Calculated properties

[DD-PBE0 on HSE06 geometries] monoclinic HfO2, Lu_Hf-Cu_i pair, charge -1, spin 1/2, about C1 symmetry (remark: this charge is never the stable one): net spin on all the Cu atoms = 0.26 electrons, net spin on all the Hf atoms = 0.37 electrons, net spin on all the Lu atoms = 0.00 electrons, net spin on all the O atoms = 0.36 electrons